DFT results

W2NbTiN4 [Pmm2] / MACE-MPA-0 (machine-learned potential) (remark: without LO-TO splitting) / highest zone-center phonon frequency 562 cm-1
Hg4ZnSeTe4 [R3m] / Stillinger-Weber (force field) / shear modulus (Hill average) 16.14 GPa / Young's modulus (Hill average) 43.40 GPa / elastic constant C11 72.22 GPa / elastic constant C12 36.51 GPa / elastic constant C13 32.64 GPa / elastic constant C33 69.78 GPa
Pt3Mo [P6_3/mmc] / r²SCAN / density 18.55 g/cm³ / mean distance to the nearest neighbour 2.707 Å / lattice constant a 5.527 Å / lattice constant c 4.610 Å / mean distance from Pt to its 12 nearest neighbours 2.788 Å
InVTa [Imma] / GGA-PBEsol / volume 17.0 Å³/atom
Li4Si2SeS5 [P1] / r²SCAN / volume 20.1 Å³/atom
AlSrF6 [Fm-3m], +2.4% (001) biaxial strain / r2SCAN+D3(BJ) / density of states within about 0.2 eV of the Fermi level 1.735 states/eV per atom
Zn3Au2 [R-3m] / r²SCAN / volume 15.4 Å³/atom
IrPS [P2_13], under uniaxial strain of +3.6% in the [001] direction / GW (G0W0 from HSE06) / theoretical smallest direct gap 3.228 eV
KHClI [Pm] / GGA-PBEsol / bulk modulus 6 GPa
K2CoO2F [P-3m1] / PET-OMat-S (machine-learned potential) / elastic constant C44 45.54 GPa / Poisson's ratio (Hill average) 0.201 / longitudinal speed of sound in a polycrystal 5.618 km/s / transverse speed of sound in a polycrystal 3.438 km/s / elastic Debye temperature 476.3 K
Y2In2AlN5 [R-3m] / DD-PBE0 / theoretical band gap 2.31 eV
Ti3MoC2Si2 [Pmm2] / r2SCAN+SOC / volume 13.5 Å³/atom
CoIrSc2 [Fm-3m] / HSE (remark: doubtful: it includes the strain energy of another functional's geometry) / formation energy -0.92 eV/atom
HgTeSeS [C2/m] / HSE06+D3 (remark: doubtful: the cell and its end members may not have kept one structure) / energy of mixing from HgTeSe2 and HgTeS2 in the C2/m structure 3.722 meV/atom
PtSi2 [Fm-3m] / r²SCAN / formation energy -0.43 eV/atom
Ag2CuSiTe4 [I-42m], +1% uniaxial strain along [001] / r²SCAN / lattice constant a 5.911 Å / lattice constant c 13.16 Å / density 5.908 g/cm³ / mean distance to the nearest neighbour 2.608 Å / shortest distance from Si to its first shell of neighbours 2.554 Å / longest distance from Si to its first shell of neighbours 2.554 Å